DFT results

At the hybrid DFT (HSE06) level, an O vacancy with added S near the interface of amorphous HfO2 on amorphous InGaZnO4 (0.8 Å into the amorphous InGaZnO4 from interface 1) (remark: one site in one model) shows a net spin moment (charge state +2) of 0.00 μB, a length of the S atom's shortest bond, to O (charge state +2) of 1.639 Å and an intrinsic atomic orbital (IAO) charge of the S atom (charge state +2) of 0.07 e. According to DD-RSH-CAM + a hydrogenic model with r2SCAN's band mass, the point defect Sn_Ga in beta-Ga₂O₃ (Wyckoff letter i, multiplicity 4, bonded to 6 O, mean bond length 2.00 Å) (remark: the host's gap may be too wide; this method missed its lab check) has a transition level above valence band (+1/0) of 5.71 eV and a transition level below conduction band (+1/0) of 0.03 eV. Measurements on Ga2O3 (β, C2/m) find a defect level below the conduction band of 10 meV (for Sn, donor, activation energy). According to transition-state theory on ωB97M-V//r2SCAN+rVV10, the reaction C3H9OSi* + H* → C3H10OSi at a full inhibitor layer of hexamethyldisilazane (bound by SiMe3(NHSiMe3) + H* → SiC3H9* + SiC3H11N; 2.7 per nm²) on amorphous Al₂O₃ film surface with an areal OH density of 7.2/nm² (supercell area of 1.11 nm²) (remark: r2SCAN+rVV10 missed its lab check on layers' densities and losses; one patch of a glass that a learned potential made; the slab has a lower form) has a log10 of the net rate per site in s⁻¹, ignoring competing reactions (150 °C) of 2.4, a log10 of the net rate per site in s⁻¹, ignoring competing reactions (250 °C) of 5.5, a log10 of the net rate per site in s⁻¹, ignoring competing reactions (350 °C) of 7.6 and a log10 of the net rate per site in s⁻¹, ignoring competing reactions (450 °C) of 9.1. At the scalar-relativistic r2SCAN level, a two-atom system of uncharged Fe and Ba in free space (lowest state found, φ defined by V(r) = (Z_1Z_2e²/4πε_0r)φ(r)) (remark: not checked against measurements) shows a screening function (0.7 Å apart) of 0.0223, a screening function (0.8 Å apart) of 0.0153, a screening function (0.9 Å apart) of 0.0103, a screening function (1 Å apart) of 0.00688, a screening function (1.1 Å apart) of 0.00462 and a screening function (1.2 Å apart) of 0.00310.